Calculated properties

a-Si3N4 with 4.3 NH2/nm² and 4.3 NH/nm², MoO2Cl2 adsorbed on a full inhibitor layer of HCOOH (bound by HCOOH + NH2* → CHO2* + NH3; 4.3 per nm²), less one molecule per cell,, lateral cell area: 1.16 nm²
functional: transition-state theory on ωB97M-V//r2SCAN+rVV10
remark: not checked against measurements; one patch of a glass that a learned potential made; the slab has a lower form; with estimated vibrations
E_a(molecular desorption, 400 °C) in the Arrhenius rate law: 1.24 eV
log10 of the first-order rate constant for molecular desorption in s⁻¹ at 250 °C: 4.9
log10 of the first-order rate constant for molecular desorption in s⁻¹ at 400 °C: 7.6
log10 of the first-order rate constant for molecular desorption in s⁻¹ at 550 °C: 9.3

clean W(110) surface, Mo(CO)6 adsorbed on a full inhibitor layer of 1,2,4-triazole (bound by triazole → C2H3N3*; 2.7 per nm²), lateral cell area: 1.48 nm²
functional: transition-state theory on optB88-vdW//r2SCAN+rVV10
remark: not checked against measurements; with estimated vibrations
E_a(molecular desorption, 250 °C) in the Arrhenius rate law: 0.88 eV
log10 of the first-order rate constant for molecular desorption in s⁻¹ at 150 °C: 9.0
log10 of the first-order rate constant for molecular desorption in s⁻¹ at 250 °C: 11.1
log10 of the first-order rate constant for molecular desorption in s⁻¹ at 350 °C: 12.4

methylated a-SiO2 slab modeling SiOCH, bearing 2.8 Si-CH3 groups and 1.4 OH groups per nm², RuO4 adsorbed on a full inhibitor layer of HCOOH (bound by HCOOH + OH* → CHO2* + H2O; 1.4 per nm²), less one molecule per cell,, lateral cell area: 1.45 nm²
functional: transition-state theory on optB88-vdW//r2SCAN+rVV10
remark: not checked against measurements; one patch of a glass that a learned potential made; the slab may have a lower form; with estimated vibrations
E_a(molecular desorption, 250 °C) in the Arrhenius rate law: 0.55 eV
log10 of the first-order rate constant for molecular desorption in s⁻¹ at 150 °C: 8.9
log10 of the first-order rate constant for molecular desorption in s⁻¹ at 250 °C: 10.1
log10 of the first-order rate constant for molecular desorption in s⁻¹ at 350 °C: 11.0

bare Ru(10-10), aniline adsorbed, 0.92 nm² cell
functional: transition-state theory on rev-vdW-DF2//r2SCAN+rVV10
remark: this method missed its lab check on desorption; its electronic state is in doubt; r2SCAN+rVV10's magnetism here may be an artefact
E_a(molecular desorption, 250 °C) in the Arrhenius rate law: 2.87 eV
log10 of the first-order rate constant for molecular desorption in s⁻¹ at 150 °C: -14.9
log10 of the first-order rate constant for molecular desorption in s⁻¹ at 250 °C: -8.3
log10 of the first-order rate constant for molecular desorption in s⁻¹ at 350 °C: -3.9
log10 of the first-order rate constant for molecular desorption in s⁻¹ at 450 °C: -0.7

amorphous Al2O3 with 7.2 OH/nm², Mo(CO)6 adsorbed on a full inhibitor layer of trichloro(propyl)silane (bound by Si(nPr)Cl3 + H* → SiC3H7Cl2* + HCl; 2.7 per nm²), lateral cell area: 1.11 nm²
functional: transition-state theory on HSE06-D3(BJ)//r2SCAN+rVV10
remark: not checked against measurements; one patch of a glass that a learned potential made; the slab has a lower form; with estimated vibrations
E_a(molecular desorption, 250 °C) in the Arrhenius rate law: 0.67 eV
log10 of the first-order rate constant for molecular desorption in s⁻¹ at 150 °C: 8.4
log10 of the first-order rate constant for molecular desorption in s⁻¹ at 250 °C: 10.0
log10 of the first-order rate constant for molecular desorption in s⁻¹ at 350 °C: 11.0